Computed values

Task: estimate the r2SCAN result for Cu15Nb2S20V3 (space group P-42m, no. 111).
Answer: n-type DOS effective mass 2.6 mₑ, CB effective density of states at room temperature 1e+20 cm⁻³, energy separation to the next conduction band 0.03 eV, hole eff. mass 1.1 mₑ, mdh* 1.4 mₑ and Nv at room temperature 4.3e+19 cm⁻³

Task: estimate the r2SCAN result for CuGdOSe (space group P4/nmm, no. 129).
Answer: n-type DOS effective mass 0.30 mₑ, CB effective density of states at room temperature 4.1e+18 cm⁻³, separation between the lowest conduction band and the next one of the same spin 0.20 eV, hole eff. mass 0.86 mₑ, mdh* 2.3 mₑ and Nv at room temperature 8.8e+19 cm⁻³

Q: What does r2SCAN give for Ag3F7Pb (space group Cm, no. 8)?
A: The n-type DOS effective mass is 0.52 mₑ, the CB effective density of states at room temperature is 9.4e+18 cm⁻³, the energy separation to the next conduction band is 3.18 eV, the hole eff. mass is 11 mₑ, the mdh* is 14 mₑ and the Nv at room temperature is 1.3e+21 cm⁻³.

Task: estimate the r²SCAN+U+rVV10 result for Br8Co2RbTl (space group P-1, no. 2).
Answer: n-type DOS effective mass 8.2 mₑ, CB effective density of states at room temperature 5.9e+20 cm⁻³, separation between the lowest conduction band and the next one of the same spin 0.00 eV, hole eff. mass 3.6 mₑ, mdh* 5.6 mₑ and Nv at room temperature 3.3e+20 cm⁻³